compound	symmetry	case	theory	remark	result
Ge(100)(2×1) with two H atoms per dimer (one on each Ge)	-	etch step (*Ge)2(*GeH)Ge(OH) + H2O(g) + H2O(g) → (*Ge)2Ge(OH)2 + *GeH2 + H2O(g) (H2O breaking the Ge-Ge dimer bond, with a second H2O as the proton's relay), 1.28 nm² cell	HSE06-D3(BJ)//r2SCAN+rVV10	its k-points omit Γ, so the gap may be too wide	theoretical electronic band gap of the thin slab prior to the step, with surface states included 1.75 eV; E_HOMO (slab, before reaction, vs. vacuum) -5.12 eV; E_LUMO (slab, before reaction, vs. vacuum) -3.37 eV; theoretical post-step slab gap (thin slab, incl. surface states, free of gaseous products) 1.81 eV; E_HOMO − E_vac of the slab (after the step, any gaseous product desorbed) -5.15 eV; vacuum-referenced energy of the slab's lowest unoccupied state after reaction and desorption of any volatile product -3.34 eV
4H-SiC	P63mc	B on Si's site next to Be on Si's site, in its lowest form at each charge	DFT (r2SCAN)	the pair may not be bound; not checked against measurements	charge-state transition level (-1/-2) referenced to the VBM 0.92 eV; d(ET − EV)/dp, -1/-2 level -1 meV/GPa; pressure coefficient of the depth of the (-1/-2) charge transition level below the conduction band edge 3 meV/GPa
reaction Cu(iPr-amd)* → Cu(CH3CH(CH3)NC(CH2)NCH(CH3)CH3)* + H* on Al/Cu-terminated η2-CuAl(001) (axes b < c < a)	-	iPr-amd: N,N'-diisopropylacetamidinate	RPBE//rev-vdW-DF2	this method puts whole depositions too far uphill	ΔE_rxn (species adsorbed separately) 0.40 eV
amorphous SiBCN with 8% H (modelled as Si28B24N54C8H10)	-	reaction Si-C + CH3OH → Si-OCH3 + H-C of one molecule with one Si-C bond, at one 1.9 Å bond picked as typical, with the attacked Si bonded to 3 N and 1 C, and the leaving C to 2 B and 2 Si at angles of 99°, 107° and 119° to the bond	r2SCAN+rVV10	this method missed its lab check on reaction energies; the glass is a bond-switching model; this glass's gap and easiest reactions may be those of defects	E(product) − E(empty glass) − E(free molecule) 4.07 eV
Si-Cl bond cleavage in Si(SiH3)3-Cl (cluster model of halogen-etched Si) by aqueous OH⁻	-	4 further explicit waters, etchant at 1 mol/L, an alternative to the lowest path found, direct path with no adduct	ωB97M-V/SMD//B3LYP-D4	this method missed its lab check; rough, as a constrained structure stands in for a saddle	overall free-energy barrier ΔG‡ (25 °C, largest climb from the reactants or any earlier minimum) 32.0 kJ mol⁻¹
SiH3 adsorbed on Si-terminated tetragonal WSi2(112) precovered with 4.8 CH3 per nm²	-	1.24 nm² cell	r2SCAN+rVV10//rev-vdW-DF2	the same calculation in rev-vdW-DF2 missed its lab check on clean surfaces	formation energy with SiH4(g) and H2(g) as reference states -0.17 eV
bare TiC(100) surface	-	ordered monolayer of the thiol C10H5F17S (R-SH → RS* + ½ H2, R = 1H,1H,2H,2H-perfluorodecyl)	optB88-vdW on rev-vdW-DF2 geometries	this kind of calculation missed its lab check	molecular areal density of lowest energy per molecule (candidates 2.68, 3.06 and 3.57) 2.68 molecules/nm²
monoclinic hafnium dioxide	-	F-on-O substitution paired with a Sc-on-Hf substitution, charge +1, spin 1/2, on the O site with 3 Hf at a mean 2.08 Å, about C1 symmetry, nucleus: O with 3 Hf at 2.05 to 2.12 Å, 2.72 Å from the atom with the most spin	PBEsol on HSE06 geometries	-	a_iso(¹⁷O) -3.18 MHz; anisotropic ¹⁷O hyperfine coupling constant b (A∥ = a + 2b) -11.1 MHz; electric quadrupole interaction constant eQV_zz/h of O-17 0.92 MHz; spin-up minus spin-down electron count in the atom's Voronoi cell 0.070 electrons
Ca-Si codoped zincblende Al0.75Sc0.25N with 2.08% and 2.08% of the cations replaced, respectively	-	stress-free, one quasi-random Al34Sc12SiCaN48 cell	DFT-PBEsol	the same calculation in HSE06 missed its lab check	theoretical Eg (counting any defect levels) 2.33 eV
wurtzite ZnO	P63mc	Ag on Zn's site next to N on O's site, charge -1, spin 1/2, about C3v symmetry, nucleus: O with 4 Zn at 1.98 Å, 5.41 Å from the atom with the most spin	r2SCAN on HSE06 geometries	-	electric quadrupole interaction constant eQV_zz/h of O-17 0.15 MHz; spin-up minus spin-down electron count in the atom's Voronoi cell 0.002 electrons
monoclinic ZrO2	P21/c	Al on Zr's site next to Y on Zr's site, charge -1, spin 1/2, about C1 symmetry, nucleus: Zr with 7 O at 2.03 to 2.35 Å, 2.17 Å from the atom with the most spin	DD-PBE0 on HSE06 geometries	this charge is never the stable one	CQ(⁹¹Zr) -36.8 MHz; spin-up minus spin-down electron count in the atom's Voronoi cell -0.018 electrons
amorphous indium-gallium oxide (1:2 In:Ga)	-	O atom (neighbours Ga at 1.88 Å (which has 5 O), Ga at 1.90 Å (4 O), Ga at 1.92 Å (4 O)), defect-free, quenched sample 4, 1 eV broadening, energy scale calibrated to ZnO's measured peak	r2SCAN with half a core hole	such values missed their lab check; a learned potential made the glass	O K-edge onset energy (σ = 0.25 Mb) 532.76 eV; E_centroid (O K-edge XAS, 528–548 eV) 539.04 eV; O K-edge NEXAFS peak position (1st of 4) 535.4 eV; hν at the 2nd of 4 O K-edge absorption maxima 536.9 eV; oxygen K-edge NEXAFS peak position (3rd peak out of 4) 539.7 eV; energy of the 4th of 4 peaks in the oxygen K-edge X-ray absorption spectrum 544.2 eV
amorphous indium-zinc oxide (1:5 In:Zn)	-	O atom (bonded to 1 In and 3 Zn; 3.39 Å from the defect) at an O vacancy holding two H (charge 0; as two H on metals; the missing O was bonded to 2 In and 2 Zn; nearest metals Zn at 2.1 Å, Zn at 2.1 Å, In at 2.2 Å, In at 2.8 Å and Zn at 3.2 Å)	DFT (r2SCAN)	not checked against measurements; a learned potential made the glass; with the core hole its sign may differ	ΔEB(O 1s, initial state) with respect to the pristine-film O average 0.01 eV; defect-induced initial-state shift in the O 1s binding energy of the same atom -0.08 eV
a shorted capacitor of polar (Pca21) Hf0.5Zr0.5O2 (111) between Pt(111) electrodes	-	6 cation planes thick, ordered alloy, fcc Pt strained to fit the film, abrupt single-domain model, polarization counted from cubic fluorite, with Nb in place of all the outermost cations and 1/2 O added for each outermost cation at its top interface, at the top electrode	LDA on r2SCAN+rVV10 geometries	the same calculation in r2SCAN+rVV10 missed its lab check; an electrode reconstructed; rough, as the potential in the film isn't linear; includes any change in the interface's bonding	n-type Schottky barrier for P away from the electrode relative to P toward it 0.03 eV
gaseous SiFBr	-	name: bromofluorosilylene	binary-encounter-Bethe (BEB) theory on G0W0 levels//ωB97X-D3(BJ)	not checked against measurements	total electron ionization cross section at 12 eV 0.411 Å²; total electron ionization cross section at 15 eV 1.61 Å²; total electron ionization cross section at 20 eV 3.56 Å²; total electron ionization cross section at 30 eV 6.15 Å²; total electron ionization cross section at 50 eV 8.04 Å²; total electron ionization cross section at 70 eV 8.33 Å²
α-cristobalite SiO2(101) with 4.9 single silanols per nm²	-	etch step (*O)3Si(NH2) + HCl(g) → (*O)3SiCl + NH3(g) (HCl replacing NH2), 1.63 nm² cell	transition-state theory on r2SCAN+rVV10	this method missed its lab check on barriers; a higher saddle may lie on the way; the saddle covers only a later part of the step	log10(r/s⁻¹) for barrier crossing per vacant site from the gas at 1 Torr and 250 °C 2.1; log10(r/s⁻¹) for barrier crossing per vacant site from the gas at 1 Torr and 600 °C 2.4; log10 k (k in s⁻¹, reaction from the adsorbed state, 25 °C) -0.1; log10 k (k in s⁻¹, reaction from the adsorbed state, 250 °C) 5.7; log10 k (k in s⁻¹, reaction from the adsorbed state, 600 °C) 8.9
hydroxylated α-Al2O3(1-102), with 4.1 terminal OH and 4.1 bridging OH per nm²	-	etch step *Al + *OH + HCl(g) + H2O(g) → *Al-Cl + H2O(g) + H2O(g) (HCl turning OH into H2O, with H2O as the proton's relay), 1.22 nm² cell	r2SCAN+rVV10	not checked against measurements; a better way to the gas may need less; the path is probably at a poor site	total desorption energy of the two gaseous products 2.32 eV
H/Si(110) at a coverage of one H on every top-layer Si atom	-	etch step H2O2(g) → H2O (near the surface, with no covalent bond to it) + O (on the site's own Si and its neighbour H), with the surface's Si-H (the named bond) parted (the first reaction of H2O2 near the Si-H end group's bond of (*Si)(*SiH)2SiH), 1.25 nm² cell	HSE06-D3(BJ)//r2SCAN+rVV10	r2SCAN+rVV10 missed its lab check on barriers; another bond may react more easily	barrier height ΔE‡ above the adsorbed pre-reaction complex 1.20 eV; barrier height relative to the separated reactants 1.02 eV; Ea,rev 5.45 eV; ΔE‡_overall (maximum of Ej − Ei with state j after state i) 1.20 eV
layered hexagonal Zn0.67Mg0.33O, held flat, with Zr substituted on 4.17% of cation sites and 4.17% of cation sites left vacant for charge compensation	-	stress-free, one quasi-random Zn28Mg16Zr2O48 cell	DFT (LDA)	not checked against measurements	ΔE relative to wurtzite 19.2 meV per formula unit
ruthenium monosilicide (RuSi)	Pm-3m	diffusion of interstitial Ag	DFT (r2SCAN)	-	Bader charge on Ag at the saddle point -0.69 e; magnetic moment of Ag at the transition state 0 μB; relaxation volume at the saddle point 32.4 Å^3; shortest Ag-Si interatomic distance at the saddle point 2.20 Å; shortest Ag-Ru interatomic distance at the saddle point 2.41 Å
alpha-gallium(III) nitride	-	Cd-on-Ga substitution paired with a Cd-on-Ga substitution, net spin 2 μB at charge 0 and 1 μB at charge -1	DFT (r2SCAN)	such energies were too low in their lab check	vertical optical emission energy, conduction band to defect, charge 0 before capture 1.94 eV; vertical photoionization energy for electron emission from charge state -1 2.28 eV; vertical PL energy, valence band hole captured by the defect at q = -1 0.08 eV; vertical photoionisation energy for hole release from charge state 0 0.42 eV
InGaZnO4 (amorphous)	-	Ga atom (bonded to 4 O; 3.34 Å from the defect) at interstitial H (charge -1; as H on metal; nearest metals Ga at 1.7 Å, Zn at 1.7 Å, Zn at 2.7 Å, Ga at 3.3 Å and Ga at 3.3 Å)	HSE06 on r2SCAN geometries	such values missed their lab check; a learned potential made the glass; usually not the lowest form at this charge; includes a lasting rearrangement of the glass	quadrupole interaction constant C_Q of the ⁷¹Ga nucleus -12.9 MHz
amorphous In-Ga-Zn oxide (In:Ga:Zn = 1:4:1)	-	O atom (neighbours Ga at 1.90 Å (which has 4 O), Zn at 1.99 Å (5 O), Ga at 2.00 Å (3 O); 2.53 Å from the defect) at an O vacancy (charge 0; the missing O was bonded to 3 Ga; nearest metals Ga at 2.2 Å, Ga at 2.3 Å, Ga at 2.3 Å, Zn at 2.8 Å and Ga at 3.1 Å)	DFT (r2SCAN)	such values missed their lab check; a learned potential made the glass; includes a lasting rearrangement of the glass	¹⁷O quadrupole coupling constant (C_Q) -5.96 MHz; asymmetry ηQ of the quadrupole coupling tensor 0.66
In2O3 (amorphous)	-	O atom (bonded to 3 In; 3.47 Å from the defect) at interstitial H (charge -1; as H on metal; nearest metals In at 1.7 Å, In at 2.2 Å, In at 2.6 Å, In at 2.8 Å and In at 2.9 Å)	HSE06 on r2SCAN geometries	such values missed their lab check; a learned potential made the glass; usually not the lowest form at this charge	¹⁷O quadrupole coupling constant (C_Q) 5.26 MHz
zinc-blende GaAs	F-43m	Sb on Ga's site	r2SCAN with HSE06 band edges	unreliable, as a larger cell changes the relaxation energy greatly	structural relaxation energy after a defect of charge +2 captures an electron 0.22 eV
thermal ALD of HfSi on Si-terminated HfSi(210) (axes b < c < a) from HfCpCl3, then SiH3N(CH3)2	-	doses: 10 Pa for 2 s then 100 Pa for 10 s, with 5 s purges	a mean-field microkinetic model on r2SCAN+rVV10//rev-vdW-DF2 (worse than guessing on published processes)	this model missed its lab check; the model has no sink for the precursor's carbon, so any that stays limits growth; no growth of HfSi, with solid SiC favoured; that may be false, as this functional puts deposition too far uphill	net Hf GPC at 200 °C 0.00 atoms/nm²; net Si GPC at 200 °C 0.00 atoms/nm²; net Hf GPC at 300 °C 0.00 atoms/nm²; net Si GPC at 300 °C 0.00 atoms/nm²; net Hf GPC at 400 °C 0.00 atoms/nm²; net Si GPC at 400 °C 0.00 atoms/nm²
disilicon dinitride oxide (Si2N2O)	Cmc2_1	Co-on-Si substitution, charge 0, spin 5/2, about C1 symmetry, nucleus: O with 1 Si at 1.60 Å and 1 Co at 1.78 Å, 1.78 Å from the atom with the most spin	DD-PBE0 on HSE06 geometries	-	a_iso(¹⁷O) -20.7 MHz; anisotropic ¹⁷O hyperfine coupling constant b (A∥ = a + 2b) -2.58 MHz; electric quadrupole interaction constant eQV_zz/h of O-17 -3.65 MHz; spin-up minus spin-down electron count in the atom's Voronoi cell 0.258 electrons
amorphous In-Ga oxide (In:Ga = 1:1)	-	O atom (neighbours Ga at 1.85 Å (which has 5 O), Ga at 1.90 Å (6 O), Ga at 1.95 Å (5 O); 3.39 Å from the defect) at an O vacancy holding one H (charge +1; as H on metal; the missing O was bonded to 1 In and 2 Ga; nearest metals Ga at 1.9 Å, In at 2.3 Å, Ga at 2.8 Å, In at 3.5 Å and In at 3.6 Å)	DFT (r2SCAN)	not checked against measurements; a learned potential made the glass; without the cell's charged background, about 0.2 eV higher per unit of positive charge; with the core hole its sign may differ	ΔEB(O 1s, initial state) with respect to the pristine-film O average -0.71 eV; defect-induced initial-state shift in the O 1s binding energy of the same atom -0.22 eV
P63mc 4H-SiC with 6.25% Mn occupancy of the Si sublattice (3.0×10²¹ cm⁻³)	-	periodic array of neutral dopants, site beside 4 C (quasi-cubic), at the undoped r2SCAN lattice, site symmetry 3m, no spin-orbit coupling	HSE06 on r2SCAN geometries	not checked against measurements; another form is close in energy, and other methods may prefer it	net magnetic moment per dopant 3 μB; local spin moment m_Mn 3.34 μB; moment carried by the atoms neighbouring manganese -0.46 μB
reaction Hf(NH2)CpCl2* → HfCpCl2* + NH2* on Hf/N-terminated HfN(100)	-	-	r2SCAN+rVV10//rev-vdW-DF2	this method puts whole depositions too far uphill	ΔE_rxn (species adsorbed separately) 0.68 eV
rhombohedral Bi2Se3	R-3m	Ag on Bi's site	r2SCAN+rVV10	-	Q_Bader(Ag), q = -1 0.43 e; Q_Bader(Ag), q = -2 0.30 e
AlN (space group P6_3mc) doped with 6.7×10²⁰ cm⁻³ of Te replacing 1.39% of the N atoms	-	periodic array of neutral dopants, at the undoped r2SCAN lattice, site symmetry m, no spin-orbit coupling	LAK on r2SCAN geometries	not checked against measurements	doping-induced valence band edge shift (aligned at the host cores) -0.106 eV; VBM spectral weight 79 %; atom-projected weight of Te at the valence band edge EV 2.7 %; difference in valence band edge energy between spin channels (minority minus majority) 0.008 eV; doping-induced conduction band edge shift (aligned at the host cores) -0.024 eV; Bloch spectral weight of the CB edge 79 %